First-principles data

TiN (space group Fm-3m), cleavage through a sheet of V on Ti sites in the (100) plane, 2.79 V per nm² or 1 per 4 primitive cells of the plane, neutral cell, cut between atomic planes 2.12 Å apart, with Ti and N outermost on both sides by r²SCAN+rVV10 on r²SCAN geometries (remark: not checked against measurements) → change in rigid work of separation per V atom relative to the pure crystal 0.07 eV, maximum traction under rigid separation (estimated at the r2SCAN peak-traction opening) 34.3 GPa, relative change in maximum cleavage stress with respect to the pristine crystal, estimated at the separation where the r²SCAN traction peaks 1.0 %